tetragonal NaBaHfBiO$_{6}$ (P4/nmm); HSEsol (remark: doubtful: it includes the strain energy of another functional's geometry); relative energy E$_{rel}$ (reference: F$\bar{4}$3m ordering): -3.892 meV atom⁻¹
monoclinic CdHg$_{5}$Te$_{6}$ (C2); PET-OMat-S (machine-learned potential); isotropic shear modulus μ (Hill approximation): 9.60 GPa; aggregate Young's modulus Y (VRH): 23.56 GPa
delafossite CuInO$_{2}$; HSEsol; calculated energy band gap: 1.67 eV
rhombohedral PtNi$_{3}$Al$_{4}$ (R3); PBE (remark: doubtful: it includes the strain energy of another functional's geometry); heat of formation: -0.72 eV atom⁻¹
Mg4Zn3O7 (R3m); rigid-ion Morse (force field); isotropic shear modulus μ (Hill approximation): 105.8 GPa; aggregate Young's modulus Y (VRH): 264.6 GPa; relative energy taking the R$\bar{3}$m atomic ordering with 43% unlike-species pairs as zero: 0.135 meV atom⁻¹; Poisson's ratio (Voigt–Reuss–Hill average): 0.251; speed of sound (longitudinal, polycrystalline): 7.855 km/s; shear sound speed (polycrystalline): 4.528 km/s
hexagonal Co$_{3}$Ni (P6$_{3}$/mmc); r²SCAN; net magnetic moment μ: 1.50 μ_B/atom
hcp Al (P63/mmc), +1.5% shear strain between [1-100] and [11-20]; EAM (force field); lowest zone-center optical phonon frequency (negative if imaginary): 129.1 cm-1
tetragonal FeCoNi (I4mm); PBE; volume: 11.2 Å³/atom
InS (P-6m2); PBE+D3(BJ); directionally averaged hole effective mass (harmonic mean): 0.249 mₑ; isotropic shear modulus μ (Hill approximation): 16.55 GPa; aggregate Young's modulus Y (VRH): 41.82 GPa; single-crystal elastic constant C11: 74.20 GPa; single-crystal elastic constant C12: 26.46 GPa
rhombohedral CdZnTe$_{2}$ (R3m), under biaxial strain of -3.6% in the (0001) plane, other dimensions fixed; PET-OMat-S (machine-learned potential); strain energy: 25.57 meV atom⁻¹; average of the two in-plane principal stresses (tension taken as positive): -3.732 GPa
orthorhombic YSc$_{2}$In$_{2}$N$_{5}$ (Immm), under biaxial strain of +2% in the (100) plane, other dimensions fixed; PBEsol; electron effective mass m*: 0.40 mₑ
monoclinic Ni$_{3}$Cu$_{3}$InBi (Pm), +0.5% biaxial strain parallel to (001); PBEsol; d$_{max}$ from In to its first coordination shell: 2.840 Å; lattice strain perpendicular to the (001) planes: -0.529 %
tetragonal WReS$_{6}$ (P4/mmm); PBEsol; a: 4.623 Å; cell parameter along the c axis: 9.215 Å; density ρ: 4.742 g cm⁻³; mean nearest-neighbour distance: 2.306 Å
trigonal NbSnS$_{2}$Se$_{2}$ (P3m1), -1.6% biaxial strain parallel to (0001); vdW-DF-cx; electronic density of states near the Fermi level (within about 0.2 eV): 0.390 states/eV per atom
orthorhombic Mg$_{3}$ZnO$_{4}$ (Cmmm); LDA (remark: doubtful: it includes the strain energy of another functional's geometry); heat of formation: -2.69 eV atom⁻¹
orthorhombic HfZrCrN$_{3}$ (Imm2), under 6 GPa; PBE+rVV10L (remark: doubtful); electronic density of states near the Fermi level (within about 0.2 eV): 0.418 states/eV per atom